CH2NH2* → CH2* + NH2* step on Si-terminated RhSi(011), MnP prototype, with b < a < c by RPBE//rev-vdW-DF2 → activation energy from the adsorbed reactant 0.93 eV
reaction SiH2Cl* → SiH2* + Cl* on Si-terminated ZrSi2(021) (axes c < a < b) by r²SCAN+rVV10//rev-vdW-DF2 (remark: the same calculation in rev-vdW-DF2 missed its lab check; the barrier may be too low, as DFT didn't follow the whole path) → activation energy from the adsorbed reactant 0.34 eV
CH3NH* → CH3N* + H* on Si-terminated TiSi(210) (b < c < a) by r²SCAN+rVV10//rev-vdW-DF2 (remark: the same calculation in rev-vdW-DF2 missed its lab check) → activation energy from the adsorbed reactant 0.86 eV
the reaction MoH2Cp2* → MoH2(cyclo[CCHCHCHCH])(Cp)* + H* on Mo(110) precovered with 11.4 H per nm², 1.75 nm² cell by RPBE//rev-vdW-DF2 (remark: an adsorbed state may be short-lived; the barrier may be far too high, as the path may not begin at the reactant's lowest pose) → activation energy from the adsorbed reactant 0.85 eV
splitting of surface-bound SiHCl3 into surface-bound SiCl3 and H on the Co/Si-terminated (100) face of CoSi already carrying 7.7 adsorbed oxygen atoms per square nanometer, surface cell area 1.17 nm² by r²SCAN+rVV10//rev-vdW-DF2 (remark: the same calculation in rev-vdW-DF2 missed its lab check on clean surfaces' barriers; the surface itself rearranges; the energy of spin polarization is rev-vdW-DF2's; the layer rearranges into a lower form than its reference; an adsorbed state may be short-lived; it may split as it lands; the layer has a lower arrangement that the search missed; counts from the reactant's rearranged layer; the barrier may be too low, as DFT didn't follow the whole path; the slab's lower magnetic state isn't used) → activation energy from the adsorbed reactant 0.28 eV
reaction H2* → 2 H* on Al-terminated θ-CuAl2(001) precovered with 15.7 Al per nm², surface cell area 1.46 nm² by optB88-vdW//rev-vdW-DF2 (remark: the same calculation in rev-vdW-DF2 missed its lab check on clean surfaces' barriers; a stray imaginary mode, so a lower structure may lie near; the surface itself rearranges) → activation energy from the adsorbed reactant 0.78 eV
the reaction AlH2(N(CH3)2)* → AlH2* + N(CH3)2* on Al/Ir-terminated IrAl(110) by r²SCAN+rVV10//rev-vdW-DF2 (remark: the same calculation in rev-vdW-DF2 missed its lab check; a bond is so stretched that an adsorbate may be little more than its pieces) → activation energy from the adsorbed reactant 1.09 eV
dissociation of adsorbed Ni(CH2CCH2) into adsorbed Ni and adsorbed CH2CCH2 on the Si-terminated NiSi2(111) surface by optB88-vdW//rev-vdW-DF2 (remark: the same calculation in rev-vdW-DF2 missed its lab check; the saddle has no imaginary mode on a rigid slab) → activation energy from the adsorbed reactant 0.21 eV
the reaction Al(Me-amd)Cl* → AlCl* + Me-amd* on Al/Rh-terminated RhAl(110), Me-amd: N,N'-dimethylacetamidinate by RPBE//rev-vdW-DF2 → activation energy from the adsorbed reactant 0.56 eV
SiBrI3* → SiI3* + Br* on the Si-terminated tetragonal MoSi2(112) surface by r²SCAN+rVV10//rev-vdW-DF2 (remark: the same calculation in rev-vdW-DF2 missed its lab check) → activation energy from the adsorbed reactant 0.32 eV, transition-state level on the energy profile, with the gas-phase reactant as zero -0.49 eV
SiHCl* → SiCl* + H* on C49 TiSi2(021) (Si-terminated, a < c < b setting) by r²SCAN+rVV10//rev-vdW-DF2 (remark: the same calculation in rev-vdW-DF2 missed its lab check) → activation energy from the adsorbed reactant 0.36 eV
loss of one H atom from adsorbed CH3C(CH3)CH3 to the Ru(10-11) surface, leaving CH3C(CH2)CH3* and H* by r²SCAN+rVV10//rev-vdW-DF2 (remark: the same calculation in rev-vdW-DF2 missed its lab check) → activation energy from the adsorbed reactant 0.01 eV
Ti(NH2)(HF)F* fragmentation step giving Ti(NH2)F* + HF* on a TiN(100) slab with an N/Ti mixed termination by r²SCAN+rVV10//rev-vdW-DF2 (remark: the same calculation in rev-vdW-DF2 missed its lab check; freeing the products takes more than this barrier; a reactant or product has no intact minimum) → activation energy from the adsorbed reactant 0.25 eV
CHC* → CH* + C* on Si-terminated CoSi2(111) by RPBE//rev-vdW-DF2 → activation energy from the adsorbed reactant 1.89 eV
SiH3Cl_ads → SiH3_ads + Cl_ads on silicon-terminated NbSi2(10-12) by optB88-vdW//rev-vdW-DF2 (remark: the same calculation in rev-vdW-DF2 missed its lab check) → activation energy from the adsorbed reactant 0.28 eV, transition-state level on the energy profile, with the gas-phase reactant as zero -0.57 eV
WOI3* → WOI2* + I* on the Si-terminated tetragonal WSi2(112) surface by optB88-vdW//rev-vdW-DF2 (remark: the same calculation in rev-vdW-DF2 missed its lab check; the surface itself rearranges; the top lies below the separated reactants or products) → activation energy from the adsorbed reactant -0.01 eV
the reaction Al(CH3)2ClF* → Al(CH3)ClF* + CH3* on Al-terminated Al3Ta(110) by rev-vdW-DF2 (remark: this method missed its lab check) → activation energy from the adsorbed reactant 0.88 eV
loss of one H atom from adsorbed CH3C(CH)OH to the Cu(111) surface, leaving CH2C(CH)OH* and H* by rev-vdW-DF2 (remark: this method missed its lab check) → activation energy from the adsorbed reactant 1.33 eV
*HfHCl → *HfCl + *H on the Hf/N-terminated HfN(100) facet by RPBE//rev-vdW-DF2 → activation energy from the adsorbed reactant 1.36 eV
the reaction AlCl2I* → AlClI* + Cl* on Al-terminated γ-TiAl(110) by r²SCAN+rVV10//rev-vdW-DF2 (remark: the same calculation in rev-vdW-DF2 missed its lab check; the slab's lower magnetic state isn't used) → activation energy from the adsorbed reactant 0.22 eV, transition-state level on the energy profile, with the gas-phase reactant as zero -2.01 eV
the reaction NCCN* → CCN* + N* on Ir(211) by RPBE//rev-vdW-DF2 → activation energy from the adsorbed reactant 0.49 eV
CH3NCH_ads → CH2NCH_ads + H_ads on silicon-terminated TaSi2(10-12) by optB88-vdW//rev-vdW-DF2 (remark: the same calculation in rev-vdW-DF2 missed its lab check) → activation energy from the adsorbed reactant 1.31 eV
the reaction CH2OH* → CHOH* + H* on Si-terminated Mo3Si(110) by rev-vdW-DF2 (remark: this method missed its lab check) → activation energy from the adsorbed reactant 0.94 eV
reaction ScCpCl* → ScCl* + (Cp)* on Sc/Si-terminated ScSi(010) (axes c < a < b) by optB88-vdW//rev-vdW-DF2 (remark: the same calculation in rev-vdW-DF2 missed its lab check; the program warned about an electronic state; a much lower path may exist) → activation energy from the adsorbed reactant 1.49 eV